Within r2SCAN meta-GGA, orthorhombic La₂IrGe₃ (space group Fmmm, #69) is found to have a PDOS(EF) of lanthanum 5d orbitals per eV per atom of La of 0.40, a PDOS(EF) of lanthanum 4f orbitals per eV per atom of La of 0.044, a PDOS(EF) of iridium 5d orbitals per eV per atom of Ir of 0.25, a PDOS(EF) of germanium 4s orbitals per eV per atom of Ge of 0.006 and a PDOS(EF) of germanium 4p orbitals per eV per atom of Ge of 0.19.

cubic YPdCu₄ (space group F-43m, #216) was studied in r2SCAN meta-GGA, where its PDOS(EF) of yttrium 4d orbitals per eV per atom of Y equals 1.42, its PDOS(EF) of palladium 4d orbitals per eV per atom of Pd equals 0.13 and its PDOS(EF) of copper 3d orbitals per eV per atom of Cu equals 0.18.

cubic TiW₂Mn (space group F-43m, #216) was studied in r2SCAN meta-GGA, where its PDOS(EF) of titanium 3d orbitals per eV per atom of Ti equals 0.50, its PDOS(EF) of tungsten 5d orbitals per eV per atom of W equals 0.34 and its PDOS(EF) of manganese 3d orbitals per eV per atom of Mn equals 0.64.

hexagonal BaMn₃As₃ (space group P6₃/m, #176) was studied in r2SCAN meta-GGA, where its PDOS(EF) of barium 5d orbitals per eV per atom of Ba equals 0.076, its PDOS(EF) of manganese 3d orbitals per eV per atom of Mn equals 0.21, its PDOS(EF) of arsenic 4s orbitals per eV per atom of As equals 0.009 and its PDOS(EF) of arsenic 4p orbitals per eV per atom of As equals 0.15.

Within r2SCAN meta-GGA, Ta4Nb2Si3C3 (space group C2/c) is found to have a PDOS(EF) of tantalum 5d orbitals per eV per atom of Ta of 0.39, a PDOS(EF) of niobium 4d orbitals per eV per atom of Nb of 0.46, a PDOS(EF) of silicon 3p orbitals per eV per atom of Si of 0.23 and a PDOS(EF) of carbon 2p orbitals per eV per atom of C of 0.090.

Within r2SCAN meta-GGA, orthorhombic Rh₃SbTe (space group Pmc2₁, #26) is found to have a PDOS(EF) of rhodium 4d orbitals per eV per atom of Rh of 0.57, a PDOS(EF) of antimony 5s orbitals per eV per atom of Sb of 0.053, a PDOS(EF) of antimony 5p orbitals per eV per atom of Sb of 0.25, a PDOS(EF) of tellurium 5s orbitals per eV per atom of Te of 0.054 and a PDOS(EF) of tellurium 5p orbitals per eV per atom of Te of 0.30.

Within r2SCAN meta-GGA, Y3GeN2 (space group P63/mmc) is found to have a PDOS(EF) of yttrium 4d orbitals per eV per atom of Y of 0.24, a PDOS(EF) of germanium 4s orbitals per eV per atom of Ge of 0.010, a PDOS(EF) of germanium 4p orbitals per eV per atom of Ge of 0.21 and a PDOS(EF) of nitrogen 2p orbitals per eV per atom of N of 0.012.

Cs3In2H4 (space group C2/c) was studied in r2SCAN+rVV10, where its PDOS(EF) of indium 5s orbitals per eV per atom of In equals 0.073, its PDOS(EF) of indium 5p orbitals per eV per atom of In equals 0.60 and its PDOS(EF) of hydrogen 1s orbitals per eV per atom of H equals 0.009.

Within r2SCAN meta-GGA, orthorhombic Nb₆PtC₄ (space group Cmcm, #63) is found to have a PDOS(EF) of niobium 4d orbitals per eV per atom of Nb of 0.58, a PDOS(EF) of platinum 5d orbitals per eV per atom of Pt of 0.44 and a PDOS(EF) of carbon 2p orbitals per eV per atom of C of 0.096.

Within r2SCAN meta-GGA, CrFe2GaC (space group P4/mmm) is found to have a PDOS(EF) of chromium 3d orbitals per eV per atom of Cr of 1.03, a PDOS(EF) of iron 3d orbitals per eV per atom of Fe of 0.80, a PDOS(EF) of gallium 4s orbitals per eV per atom of Ga of 0.012, a PDOS(EF) of gallium 4p orbitals per eV per atom of Ga of 0.091 and a PDOS(EF) of carbon 2p orbitals per eV per atom of C of 0.055.

tetragonal ThPd₂Ge₂ (space group I4/mmm, #139) was studied in r2SCAN meta-GGA, where its PDOS(EF) of thorium 6d orbitals per eV per atom of Th equals 0.54, its PDOS(EF) of thorium 5f orbitals per eV per atom of Th equals 0.27, its PDOS(EF) of palladium 4d orbitals per eV per atom of Pd equals 0.25, its PDOS(EF) of germanium 4s orbitals per eV per atom of Ge equals 0.043 and its PDOS(EF) of germanium 4p orbitals per eV per atom of Ge equals 0.28.

Within r2SCAN meta-GGA, monoclinic Ba₃Cu₂Sn₄ (space group C2/m, #12) is found to have a PDOS(EF) of barium 5d orbitals per eV per atom of Ba of 0.64, a PDOS(EF) of copper 3d orbitals per eV per atom of Cu of 0.17, a PDOS(EF) of tin 5s orbitals per eV per atom of Sn of 0.020 and a PDOS(EF) of tin 5p orbitals per eV per atom of Sn of 0.69.

orthorhombic HfCrGa₂ (space group Pnma, #62) was studied in r2SCAN meta-GGA, where its PDOS(EF) of hafnium 5d orbitals per eV per atom of Hf equals 0.65, its PDOS(EF) of chromium 3d orbitals per eV per atom of Cr equals 0.68, its PDOS(EF) of gallium 4s orbitals per eV per atom of Ga equals 0.025 and its PDOS(EF) of gallium 4p orbitals per eV per atom of Ga equals 0.18.

Within r2SCAN meta-GGA, monoclinic Ba₇Au₄Zn (space group Cm, #8) is found to have a PDOS(EF) of barium 5d orbitals per eV per atom of Ba of 0.76, a PDOS(EF) of gold 5d orbitals per eV per atom of Au of 0.023 and a PDOS(EF) of zinc 3d orbitals per eV per atom of Zn of 0.004.

Within r2SCAN meta-GGA, tetragonal Y₃PdAu₂ (space group P4/mmm, #123) is found to have a PDOS(EF) of yttrium 4d orbitals per eV per atom of Y of 0.75, a PDOS(EF) of palladium 4d orbitals per eV per atom of Pd of 0.23 and a PDOS(EF) of gold 5d orbitals per eV per atom of Au of 0.097.

BaPd8O16 (space group Pc) was studied in r2SCAN meta-GGA, where its PDOS(EF) of barium 5d orbitals per eV per atom of Ba equals 0.065, its PDOS(EF) of palladium 4d orbitals per eV per atom of Pd equals 0.48 and its PDOS(EF) of oxygen 2p orbitals per eV per atom of O equals 0.21.